{"formula": "Cu₂Au₅Zn", "sg": "I4/mmm, tetragonal", "xc": "r²SCAN", "mean imaginary dielectric constant ε₂ due to interband transitions at wavelengths of 800 to 2500 nm": 22}
{"formula": "Nb₄SiSb₂", "sg": "I4/mcm, tetragonal", "xc": "r²SCAN", "product of resistivity and electron mean free path along the least favourable axis [×10⁻¹⁶ Ω m²]": 22.9}